Simulation summary

HSE06 gives the (110) facet of CaSiSr (space group F-43m, cubic) (7.8 Å thick film) a specific surface energy of 0.7 J/m2.
HSE06 predicts that the (110) facet of AlFe3Si2 (space group P4/mmm, tetragonal) (3.9 Å thick film) (remark: doubtful: it includes the strain energy of another functional's geometry) has a specific surface energy of 1.0 J/m2.
r2SCAN predicts that the (010) surface of RbLiCdS2 (space group C2/m) (6.3 Å film) has a specific surface energy of 0.5 J/m2.
PET-OMat-S (machine-learned potential) gives the (100) facet of Ag7Cu (space group Cmmm, orthorhombic) (7.8 Å thick film) a specific surface energy of 0.9 J/m2.
HSE06 gives the (100) facet of MgSe2TeZn2 (space group Imm2, orthorhombic) (8.3 Å thick film) a specific surface energy of 0.3 J/m2.
rev-vdW-DF2 gives the (110) facet of Rh5SiZn4 (space group P4/mmm, tetragonal) (8.3 Å thick film) (remark: doubtful: it includes the strain energy of another functional's geometry) a specific surface energy of 1.9 J/m2.
r2SCAN gives the (110) facet of CrF8Sc2 (space group C2/m, monoclinic) (10.2 Å thick film) a specific surface energy of 0.8 J/m2.
PBEsol predicts that the (11-20) facet of BeSe2TeZn2 (space group P3m1, trigonal) (8.0 Å thick film) has a specific surface energy of 0.4 J/m2.
PBEsol gives the (11-20) surface of HfTiN (space group P3m1) (6.2 Å film) a specific surface energy of 2.5 J/m2.
r2SCAN predicts that the (010) facet of Cd4HgS3Te2 (space group Cm, monoclinic) (8.6 Å thick film) has a specific surface energy of 0.3 J/m2.
PET-OMat-S (machine-learned potential) gives the (100) facet of Cu2MgMnS4 (space group I-42m, tetragonal) (13.3 Å thick film) a specific surface energy of 0.6 J/m2.
SG4 gives the (11-20) facet of H2SSeY2 (space group P-3m1, trigonal) (5.6 Å thick film) (remark: doubtful: it includes the strain energy of another functional's geometry) a specific surface energy of 1.2 J/m2.